Calculated properties

Formula  System  Functional  Remark  Binding energy (positive if bound) relative to a free F atom (charge -1 before and after) [eV]  Binding energy (positive if bound) relative to a free F atom (Fermi level at mid-gap of GaN) [eV]
nitrogen dangling bond with three Ga neighbours plus an added F atom, near the interface of an Al2O3 on GaN(0001) stack  N-face GaN(000-1)/Al2O3, interface no. 2, 1.3 Å on the GaN side  HSE06  one site in one model; the site was built around H, so may be tight; a lower structure may be missing; the passivant doesn't stay bonded at the defect; the defect moves or rebonds away from this site; not checked against measurements  2.52  2.52